[HISS] self-trapped-hole peroxide state (q = +2) in a-In-Ga-Zn-O with In:Ga:Zn = 1:1:4, on atoms near (within a few Å of) an O site of the highest valence state, which started with Zn bonds of 1.93, 1.98, 2.00 and 2.04 Å (remark: a learned potential made the glass; not checked against measurements, and a related check on crystals missed; a single hole may be bound too weakly; one site in one model; a lower form of another sort isn't counted): effective U of the defect = -0.76 eV
[CCSD(T)//PBE0-D3(BJ)] gas-phase reaction SiH2(CH3)2 → SiH2CH3 + CH3 (remark: not checked against measurements): reaction enthalpy ΔrH at T = 298 K = 373.5 kJ/mol
[r2SCAN+rVV10] a free-standing (100) film of 8 cation layers cut from body-centred tetragonal (P42/mnm) ZnO, indexed on a 5.5 × 5.5 × 3.3 Å cell, bare (remark: not checked against measurements): mean bond length in cation plane 1 from each surface, averaged over both sides = 1.918 Å, mean bond length in cation plane 2 from each surface, averaged over both sides = 1.961 Å, mean bond length in cation plane 3 from each surface, averaged over both sides = 1.966 Å, mean bond length in cation plane 4 from each surface, averaged over both sides = 1.967 Å
[HSE06 on r2SCAN geometries] amorphous InGaZnO₄ cooled from the melt at 270 K/ps, Zn atom (bonded to 4 O; 3.85 Å from the defect) at an O vacancy holding one H (charge -1; as H on metal; the missing O was bonded to 2 In and 2 Ga; nearest metals Ga at 1.8 Å, Ga at 2.3 Å, In at 2.5 Å, Zn at 3.4 Å and In at 3.5 Å) (remark: such values missed their lab check; a learned potential made the glass; the structure isn't a minimum in HSE06; it may ionize in a larger cell; metals trap two of the electrons, and in HSE06 such forms are almost never as stable as charge +1; includes a lasting rearrangement of the glass): zinc-67 quadrupolar coupling C_Q = 19.8 MHz
[rev-vdW-DF2//r2SCAN+rVV10] amorphous HfO₂ film surface with an areal OH density of 6.7/nm², reaction O-H* + Hf(MeCp)2Me(OMe) → O-Hf(MeCp)2Me* + MeOH (Hf(MeCp)2Me(OMe) = methoxo(methyl)bis(methylcyclopentadienyl)hafnium) at a full inhibitor layer of acetylacetone (enol) (bound by Hacac + OH* → C5H7O2* + H2O; 3.3 per nm²), less one molecule per cell,, 1.19 nm² periodic slab model (remark: not checked against measurements; a spectator ligand has slipped on or left its metal; a surface atom is drawn up, over an unknown barrier; one patch of a glass that a learned potential made): ΔE, separated reactants → adsorbed products = 1.20 eV
[a mean-field microkinetic model on optB88-vdW//rev-vdW-DF2 (worse than guessing on published processes)] CoSi₂ thermal ALD (substrate: Si-terminated CoSi₂(111), first pulse: Co(iPr-amd)2, second pulse: SiH₂I₂), doses: 10 Pa for 2 s then 100 Pa for 10 s, with 5 s purges, iPr-amd: N,N'-diisopropylacetamidinate (remark: this model missed its lab check; growth from the precursor alone may be false; the precursor already loosens a ligand as it lands; the model has no sink for the precursor's carbon, so any that stays limits growth; saturation is unsure, as dense layers rebuild the surface; self-limited growth, with solid Si3N4 favoured; growth that counts as self-limited may still rise with the dose): net per-cycle Co growth at 400 °C = 3.1 atoms/nm², net per-cycle Si growth at 400 °C = 6.2 atoms/nm²
[rev-vdW-DF2] reaction Pt(CH3)2(cod)(g) + SiH4(g) → PtSi(s) + 5 C2H2(g) + 6 H2(g), cod: 1,5-cyclooctadiene (remark: this method missed its lab check, putting depositions too far uphill): electronic contribution to the reaction energy = 11.10 eV, ΔrG at 200 °C, pi = 1 bar for every gas = 3.55 eV, ΔrG at 300 °C, pi = 1 bar for every gas = 2.25 eV, ΔrG at 400 °C, pi = 1 bar for every gas = 0.93 eV
[PBE0-D3(BJ)/SMD//B3LYP-D4] H₂SO₄-assisted hydrolysis of the Si–O bond in the SiO₂ cluster model Si(OSiH₃)₂(OH)-OSiH₃ in aqueous solution, 1 M pre-complexed etchant, +3 explicit H2O, associative route, alternative to the lowest route found (remark: this method missed its lab check): Gibbs free energy barrier at 25 °C (largest rise from the reactants or any preceding minimum) = 81.4 kJ/mol
[PBEsol] CaCu5-type Cu₅La (remark: not checked against measurements; the phonons aren't converged): resistivity–mean free path product for transport along a, constant-λ approximation = 13.7 ×10⁻¹⁶ Ω m², resistivity–mean free path product for transport along c, constant-λ approximation = 6.73 ×10⁻¹⁶ Ω m², direction-averaged ρ₀λ product (constant mean free path approximation) = 10.2 ×10⁻¹⁶ Ω m²
[RPBE + Boltzmann transport] WAl₅ [P6₃22] (remark: the same calculation in r2SCAN missed its lab check): electron mean free path λ along a at 295 K, from the ρλ product and the phonon-limited resistivity = 21.5 nm, electron mean free path in the c direction at 295 K, as the ρλ product over the electron-phonon resistivity = 18.8 nm, a-axis electron mean free path at 295 K (current-weighted average) = 22.1 nm, current-weighted electron MFP along c at 295 K = 20.9 nm
[ωB97X-D3(BJ)] gaseous RhO2⁺, singlet, cation of: rhodium dioxide: ZPE correction = 0.117 eV
[optB88-vdW//rev-vdW-DF2] cleavage of hydrogen from surface-bound HN(CH₃)₂, with N(CH₃)₂ and H both staying adsorbed, on tetragonal MoSi₂(112) terminated by silicon (remark: the same calculation in rev-vdW-DF2 missed its lab check): energy barrier for the surface reaction from the adsorbed initial state = 0.99 eV, saddle-point energy with respect to the gaseous reactant = -0.43 eV
[harmonic transition-state theory on rev-vdW-DF2] reaction Ni(tmeda)Cl* → Ni(tmeda)* + Cl* on Si-terminated NiSi2(111), tmeda: tetramethylethylenediamine (remark: this method missed its lab check on barriers; the barrier may be far too high, as the path may not begin at the reactant's lowest pose): log10 k_fwd (s⁻¹) at 200 °C = 8.8, log10 k_fwd (s⁻¹) at 300 °C = 9.7, log10 k_fwd (s⁻¹) at 400 °C = 10.4, log10 of the reverse rate constant in s⁻¹ at 300 °C, per site at unit coverages = 5.3
[PBE0-D3(BJ)/SMD//B3LYP-D4 with 12 explicit outer waters] the aqueous equilibrium [Ga(C2H8N2)(H2O)4]³⁺ ⇌ [Ga(C2H8N2)(OH)(H2O)3]²⁺ + H⁺, ligand, in any protonation state: ethylenediamine (remark: the same calculation in ωB97M-V/SMD missed its lab check; the method's mean absolute error on like measurements is 2.2 log units): pKa value at 25 °C = 3.3
[ωB97M-V//ωB97X-D3(BJ)] gaseous ZnEt(OiPr), name: ethyl(isopropoxo)zinc: O 2p weight in the hole orbital created by vertical ionization = 75 %, C 2p weight in the hole orbital created by vertical ionization = 16 %, RMS radius of the orbital vacated by vertical ionization = 1.4 Å
[transition-state theory on optB88-vdW//r2SCAN+rVV10] clean copper (111) surface, tetrakis(ethylmethylamido)hafnium adsorbed on a full inhibitor layer of butylphosphonic acid (bound by BuPO3H2 → PC4H10O3* + ½ H2; 5.4 per nm²), 1.48 nm² periodic slab, gas held at 10 Pa (remark: not checked against measurements; with estimated vibrations): log₁₀ of the equilibrium fractional surface coverage of the undissociated molecule at 250 °C, reactions excluded = -9.5
[r2SCAN + Landauer transport] NiSi (102) twin boundary (MnP type) (remark: this method missed its lab check on pure metals' clean boundaries): resistance-area product = 1.12 fΩ m², mean reflection coefficient for electrons = 39.5 %, area-normalised Landauer conductance, G/A = 0.3533 ×10¹⁵ S/m²
[rev-vdW-DF2//r2SCAN+rVV10] amorphous MoO₃ surface bearing 4.1 OH groups per square nanometer, a model of the native oxide on Mo metal, reaction [C6H6N]* + MoCl5 → Cl* + [C6H6N]MoCl4 at a full inhibitor layer of aniline (bound by aniline + OH* → C6H6N* + H2O; 2.7 per nm²), 1.46 nm² periodic slab model (remark: not checked against measurements; one patch of a glass that a learned potential made): ΔE, separated reactants → adsorbed products = 0.12 eV
[PBE0-D3(BJ)//ωB97X-D3(BJ)] gas-phase dissociative ionization e⁻ + SbHMe2 → SbMe2⁺ + H + 2 e⁻ (remark: not checked against measurements): thermochemical threshold at 0 K = 10.23 eV
[scalar-relativistic ωB97M-V] isolated neutral Mg–Ar atom pair, ΔE = E_pair − ΣE_atom, lowest electronic state identified (remark: not checked against measurements): interaction energy at a separation of 2.6 Å = 0.518 eV, interaction energy at a separation of 2.8 Å = 0.316 eV, interaction energy at a separation of 3 Å = 0.186 eV, interaction energy at a separation of 3.25 Å = 0.088 eV, interaction energy at a separation of 3.5 Å = 0.035 eV, interaction energy at a separation of 3.75 Å = 0.008 eV
[scalar-relativistic r2SCAN] an isolated pair of neutral Ta and Ir atoms, lowest electronic state found, relative to the separate atoms (remark: not checked against measurements; lacks spin-orbit coupling, which matters here): interaction energy at a separation of 1.8 Å = -2.927 eV, interaction energy at a separation of 2 Å = -5.694 eV
[PBE0-D3(BJ)//ωB97X-D3(BJ)] AuI + I⁻ channel of DEA to gaseous AuI₂ (remark: not checked against measurements; includes a large, rough spin-orbit shift): thermochemical threshold at 0 K = -0.91 eV
[HSE06 on r2SCAN+rVV10 geometries] Pca2₁ Hf₀.₅Zr₀.₅O₂ with Lu on 12.5% and Ta on 12.5% of the cation sites, mechanically free, single SQS configuration Hf₁₂Zr₁₂Lu₄Ta₄O₆₄, uniform polarization flip, spacer layers turn polar and polar layers turn into spacers (remark: another path to the same state is lower): theoretical band-gap energy (at the transition state) = 5.71 eV
[B2GP-PLYP-D3(BJ)//ωB97X-D3(BJ)] gas-phase dissociation SeMe(SMe) → SeMe + SMe (remark: not checked against measurements): bond strength (BDE, 0 K) = 2.34 eV